DFT results

Within v2-sregTM, BaMn2BiAs (space group I4mm) (remark: not the ground state) is found to have a net magnetization of 0.91 μB/atom.